Simulation summary

orthorhombic GaZn2Sc2 in Cmmm by DFT-r2SCAN -> reflectance (450 nm) 46 %, reflectance (550 nm) 44 %, reflectance (633 nm) 51 %, reflectance (650 nm) 52 %
monoclinic Al2Sc3Ge4 in C2/m by DFT-r2SCAN -> reflectance (450 nm) 50 %, reflectance (550 nm) 54 %, reflectance (633 nm) 54 %, reflectance (650 nm) 54 %
tetragonal Zn4Co5 in I4/mmm by DFT-r2SCAN -> reflectance (450 nm) 49 %, reflectance (550 nm) 57 %, reflectance (633 nm) 60 %, reflectance (650 nm) 61 %
tetragonal RhNiNbTa in P4mm by DFT-r2SCAN -> reflectance (450 nm) 58 %, reflectance (550 nm) 57 %, reflectance (633 nm) 56 %, reflectance (650 nm) 57 %
tetragonal AlSrGeF in P4/nmm by DFT-r2SCAN -> reflectance (450 nm) 44 %, reflectance (550 nm) 35 %, reflectance (633 nm) 32 %, reflectance (650 nm) 32 %
RbHg2 in Imma by DFT-r2SCAN -> reflectance (450 nm) 34 %, reflectance (550 nm) 19 %, reflectance (633 nm) 19 %, reflectance (650 nm) 21 %
hexagonal SnCu2Pa in P63/mmc by DFT-r2SCAN -> reflectance (450 nm) 46 %, reflectance (550 nm) 47 %, reflectance (633 nm) 53 %, reflectance (650 nm) 53 %
monoclinic Ir8Ca4As7 in P21/m by DFT-r2SCAN -> reflectance (450 nm) 44 %, reflectance (550 nm) 46 %, reflectance (633 nm) 46 %, reflectance (650 nm) 46 %
orthorhombic AuTi3O in Cmcm by DFT-r2SCAN -> reflectance (450 nm) 54 %, reflectance (550 nm) 55 %, reflectance (633 nm) 59 %, reflectance (650 nm) 59 %
tetragonal PtIrTi2 in P4/mmm by DFT-r2SCAN -> reflectance (450 nm) 53 %, reflectance (550 nm) 56 %, reflectance (633 nm) 59 %, reflectance (650 nm) 58 %
orthorhombic Zn2Au3Ag3 in Cmcm by DFT-r2SCAN -> reflectance (450 nm) 78 %, reflectance (550 nm) 84 %, reflectance (633 nm) 85 %, reflectance (650 nm) 86 %
monoclinic Pt3Rh2Sc4 in C2/m by DFT-r2SCAN -> reflectance (450 nm) 42 %, reflectance (550 nm) 48 %, reflectance (633 nm) 52 %, reflectance (650 nm) 52 %
tetragonal Bi2ZnBa in I4/mmm by r²SCAN+rVV10 -> reflectance (450 nm) 53 %, reflectance (550 nm) 39 %, reflectance (633 nm) 37 %, reflectance (650 nm) 36 %
tetragonal PtRhBa2N in P4/mmm by r²SCAN+rVV10 -> reflectance (450 nm) 44 %, reflectance (550 nm) 45 %, reflectance (633 nm) 45 %, reflectance (650 nm) 45 %
trigonal AlZnAu2Mg in P3m1 by DFT-r2SCAN -> reflectance (450 nm) 58 %, reflectance (550 nm) 54 %, reflectance (633 nm) 50 %, reflectance (650 nm) 49 %
tetragonal Au2BaSi2 in I4/mmm by DFT-r2SCAN -> reflectance (450 nm) 48 %, reflectance (550 nm) 48 %, reflectance (633 nm) 42 %, reflectance (650 nm) 44 %
Sc3RuPd2Ge3 in Amm2 by DFT-r2SCAN -> reflectance (450 nm) 46 %, reflectance (550 nm) 46 %, reflectance (633 nm) 50 %, reflectance (650 nm) 50 %
orthorhombic BiIn6La in Cmmm by DFT-r2SCAN -> reflectance (450 nm) 72 %, reflectance (550 nm) 73 %, reflectance (633 nm) 77 %, reflectance (650 nm) 78 %
CaNi in Cmcm by DFT-r2SCAN -> reflectance (450 nm) 51 %, reflectance (550 nm) 47 %, reflectance (633 nm) 52 %, reflectance (650 nm) 52 %
tetragonal GaZn4Ag4 in I4/mmm by DFT-r2SCAN -> reflectance (450 nm) 77 %, reflectance (550 nm) 77 %, reflectance (633 nm) 79 %, reflectance (650 nm) 79 %
tetragonal ZnPd4Sr2Sb3 in P-4m2 by DFT-r2SCAN -> reflectance (450 nm) 38 %, reflectance (550 nm) 55 %, reflectance (633 nm) 56 %, reflectance (650 nm) 56 %
monoclinic NiMo in P21/m by DFT-r2SCAN -> reflectance (450 nm) 60 %, reflectance (550 nm) 62 %, reflectance (633 nm) 61 %, reflectance (650 nm) 61 %
monoclinic Ga2Au4Ba3 in C2/m by DFT-r2SCAN -> reflectance (450 nm) 44 %, reflectance (550 nm) 57 %, reflectance (633 nm) 61 %, reflectance (650 nm) 61 %
orthorhombic GaAgY in Imm2 by DFT-r2SCAN -> reflectance (450 nm) 42 %, reflectance (550 nm) 51 %, reflectance (633 nm) 56 %, reflectance (650 nm) 57 %